Calculated properties

amorphous GaZnO_x (Ga/Zn = 1/1), Zn atom (bonded to 4 O; to 5 O without the defect; 2.85 Å from the defect) at an O vacancy (charge +2; the missing O was bonded to 1 Ga and 3 Zn; nearest metals Ga at 2.2 Å, Zn at 2.7 Å, Zn at 2.8 Å, Zn at 2.8 Å and Zn at 3.1 Å) by LAK on r2SCAN geometries (remark: such values missed their lab check; a learned potential made the glass; includes a lasting rearrangement of the glass) → quadrupole coupling C_Q of ⁶⁷Zn -27.2 MHz
an adatom of Sn on free-standing monolayer 1T-PtSe2 by r2SCAN+rVV10 + spin-orbit coupling (remark: such values missed their lab check) → transition level above valence band (0/-1) 1.43 eV, transition level below conduction band (0/-1) -0.03 eV, transition level relative to the vacuum level (0/-1) -4.32 eV
bare GaP(110), etch step *PH2 + *PH → *P + PH3(g) (PH3 forming from PH2 and a neighbouring PH; once the site has reacted with 3 HF), 1.25 nm² cell by rev-vdW-DF2//r2SCAN+rVV10 (remark: not checked against measurements; the initial surface may have a lower form; the product's form varies between like surfaces) → reaction energy (to the separated products) 1.64 eV, reaction energy (to the adsorbed products, before desorption) 0.41 eV
orthorhombic dinickel silicide (Pnma, no. 62), vacancy-mediated migration of iron, Ni sublattice, paired with V_Ni, lattice parameters b < a < c by PBEsol on r2SCAN geometries (remark: not checked against measurements) → solute-vacancy binding energy (positive if they attract) -0.01 eV
amorphous In-Ga-Zn oxide (In:Ga:Zn = 5:1:3), In atom (with a share of the trapped electrons; neighbours O at 2.07, 2.10, 2.26 and 2.29 Å; nearest metal In at 2.83 Å; 1.98 Å from the defect) at an O vacancy holding one H (charge -1; as H on metal; the missing O was bonded to 2 In and 2 Zn; nearest metals In at 1.7 Å, In at 2.0 Å, Zn at 2.3 Å, Zn at 2.9 Å and Ga at 3.6 Å) by r²SCAN (remark: a learned potential made the glass; it may ionize in a larger cell; metals trap two of the electrons, and in HSE06 such forms are almost never as stable as charge +1) → gain of s electrons in the atom's sphere (relative to the same atom without the defect) 0.11
amorphous SiO2 surface with an OH density of 4.1 nm⁻², etch step (*O)2Si(OH)2 + HF(g) + NH3(g) → (*O)SiF(OH)2 + *OH + NH3(g) (HF breaking the Si-O back bond, with NH3 as the proton's relay), initial first coordination shell of one Si: four O neighbors at 1.60, 1.63, 1.64, 1.64 Å, in-plane cell area 1.45 nm² by r2SCAN+rVV10 (remark: one patch of a glass that a learned potential made; one site of one small amorphous model; the surface is metastable, as it has a lower form) → zero-point correction to the reaction energy (from the separated reactants to the separated products) 0.07 eV
SnS-type monolayer of PbGeSe2 (Ge and Se above, Pb and Se below), with the off-centring along the diagonal, lattice relaxed independently by LDA (remark: not checked against measurements) → energy relative to the polar form 11.52 meV per 4-atom cell
the gas-phase abstraction Ta(CH3O)5 + H → Ta(CH3O)4(HCHO) + H2 by ωB97M-V//ωB97X-D3(BJ) (remark: this method missed its lab check on activation energies) → activation enthalpy at 298 K (from separated reactants, doublet path) 20.8 kJ/mol
hydroxylated monoclinic ZrO2(-111), with 4.5 bridging OH per nm², surface O atom (bonded to 3 Zr, and to B of the adsorbate; 0.9 Å below the adsorbate-free surface's top heavy atom) beside intact adsorbed BF3, coverage 0.75 per nm² by r2SCAN ΔSCF on r2SCAN+rVV10 geometries (remark: its lab check passed, but had no case like this; a bond of the surface opens) → core-level O 1s binding energy (from the vacuum level of the adsorbate-free surface, calibrated to one measured line) 536.07 eV, core-level O 1s binding-energy shift (relative to the substrate's own line) 1.41 eV, initial-state part of the O 1s shift (relative to the substrate's own line) 0.58 eV, final-state (screening) part of the O 1s shift (relative to the substrate's own line) 0.83 eV
gaseous Ga(tBu)2, name: bis(tert-butyl)gallium by G0W0@ωB97X-D3(BJ)//ωB97X-D3(BJ) (remark: not checked against measurements) → binding energy of occupied level 19 (counted from the highest, with levels of like energy grouped) 25.3 eV
RuF5···CH3OH precursor complex on the gas-phase protolysis pathway to Ru(CH3O)F4 + HF, on the quartet potential energy surface by ωB97X-D3(BJ) → entropy at 298 K and 1 bar relative to the separated reactants -159.4 J/(mol K), total Hirshfeld charge on the first reactant's atoms -0.28 e, net spin population on the first reactant's atoms 2.98
Pca2₁ ZrO2 with 6.25% Nd on cation sites, compensated by vacancies on 1.56% of O sites, (111) film, -2% biaxial strain, one Zr30Nd2O63 SQS by r2SCAN+rVV10 → mean Bader charge of Nd 2.21 e, mean Bader charge of Zr 2.68 e, mean Bader charge of O -1.35 e
TiN(111) with a full NH adlayer extending the nitrogen sublattice, C atom (bonded to H, O and 2 C) of intact adsorbed AlMe2(OiPr), areal coverage of 1.08 per square nanometer by PBEsol ΔSCF on r2SCAN+rVV10 geometries (remark: its lab check passed, but had no case like this; an idealized termination; the hole is probably overscreened in this small cell) → core-level C 1s binding energy (from the Fermi level, calibrated to one measured line) 287.12 eV
CoPtO2 (R-3m) by PBEsol + Boltzmann transport (remark: the same calculation in r2SCAN missed its lab check; may not be converged) → phonon-limited resistivity at 373 K (along a) 3.29 μΩ cm, phonon-limited resistivity at 373 K (along c) 1840 μΩ cm, phonon-limited resistivity at 373 K (averaged over directions) 4.93 μΩ cm
Al3Sc (Pm-3m), randomly placed Mo atoms on Sc sites, 12.0 per 100 lattice sites, or 48% of the Sc sites by GGA-PBEsol → typical distance from Mo to the nearest Mo 3.98 Å, typical distance from Mo to the nearest Sc 3.84 Å, typical distance from Mo to the nearest Al 2.64 Å, typical distance from Sc to the nearest Sc 3.97 Å, typical distance from Sc to the nearest Al 2.80 Å, typical distance from Al to the nearest Al 2.73 Å
clean (-111)-oriented monoclinic HfO2 surface, Cl atom (bonded to 2 Hf of the surface) of the adsorbed product of the step SiCl4 → SiCl3* + Cl*, areal coverage of 0.76 per square nanometer by r2SCAN+rVV10 (remark: the product may have lower forms) → shortest bond length Cl-Hf (to the surface) 2.55 Å, longest bond length Cl-Hf (to the surface) 2.99 Å, height above the adsorbate-free surface's top heavy atom 0.9 Å
wurtzite GaN (P63mc), B on Ga's site next to In on Ga's site, in its lowest form at each charge by HSE (remark: not checked against measurements) → lowest principal value of the elastic dipole (positive if it expands the crystal) (charge +1, Fermi level at the valence band top) -3.1 eV, middle principal value of the elastic dipole (positive if it expands the crystal) (charge +1, Fermi level at the valence band top) -0.8 eV, highest principal value of the elastic dipole (positive if it expands the crystal) (charge +1, Fermi level at the valence band top) 7.3 eV
trigonal Al3Ni2 (P-3m1, no. 164), Cl_{i} diffusion, along [001], the slowest diffusion direction by r2SCAN+rVV10 + harmonic transition-state theory on rescaled r2SCAN geometries and vibrations (remark: not checked against measurements; the lowest interstitial has a host atom off its site, which may take a high barrier to reach; in the undisturbed crystal it would dissolve less, bind to vacancies much more strongly and perhaps move faster; the barrier for three-dimensional diffusion is at rougher settings; one hop wasn't confirmed by a DFT saddle, so a barrier may be higher; reaching this path from the most stable site may cost more) → log10 of the diffusivity in m²/s (100 °C) -50.6, log10 of the diffusivity in m²/s (400 °C) -30.7, log10 of the diffusivity in m²/s (800 °C) -21.5, activation energy of diffusion (Arrhenius slope at 400 °C) 3.31 eV, log10 of the diffusion prefactor D0 in m²/s (400 °C) -6.0
adsorbate-free Ru(0001), C atom (bonded to 3 C and Ru; one of 3 alike) of intact adsorbed (2,4-dimethylpentadienyl)(ethylcyclopentadienyl)ruthenium, areal coverage of 0.99 per square nanometer by PBEsol ΔSCF on r2SCAN+rVV10 geometries (remark: not checked against measurements; partly dissociated, with a bond stretched by over 18%) → core-level C 1s binding-energy shift (relative to C bonded to 3 C and Ru in gaseous Ru(EtCp)(dmpd), a mean over 3 such atoms, after adding the adsorbate-free surface's work function) -0.21 eV
antipolar orthorhombic ZrO2 (Pbca) with 3.12% of the cations replaced by La and 1.56% of the anions by Cl, fully relaxed Zr31LaO63Cl supercell, one special quasi-random structure by r²SCAN (remark: not checked against measurements) → energy relative to the polar Pca21 phase -11.7 meV per formula unit
diamond cubic Si (Fd-3m), Al on Si's site next to Au on Si's site, charge 0, spin 1, about C3v symmetry, nucleus: Si with 3 Si at 2.34 to 2.37 Å and 1 Al at 2.43 Å, 4.05 Å from the atom with the most spin, mean of 3 alike by PBEsol on HSE06 geometries (remark: the ground state is unsure; the isotropic part lacks core polarization) → isotropic ²⁹Si hyperfine coupling a -7.57 MHz, axial ²⁹Si hyperfine coupling b (A∥ = a + 2b) -2.56 MHz
single Hf adatom at a type-A step edge (square microfacet) of Pd(111) by GGA-PBEsol (remark: the adatom is metastable, as it's lower once it enters or rearranges the surface) → distance to the nearest Pd atom (at the step's foot) 2.48 Å, Bader charge (at the step's foot) 1.52 e, magnitude of its Hirshfeld spin moment (at the step's foot) 0.00 μB
bare (0001)-oriented slab of hexagonal La2O3, N atom (bonded to 2 C and Si, and to La of the surface) of intact adsorbed SiMe3(NMe2), areal coverage of 0.83 per square nanometer by PBEsol ΔSCF on r2SCAN+rVV10 geometries (remark: not checked against measurements; a little less sure, as it converged slowly) → core-level N 1s binding-energy shift (relative to N bonded to 2 C and Si in gaseous SiMe3(NMe2)) -0.24 eV
Bi monomer on bare TaC(100) by RPBE (remark: the same calculation in r2SCAN+rVV10 missed its lab check on metal adatoms) → adsorption energy from the free atom (negative if bound) -2.206 eV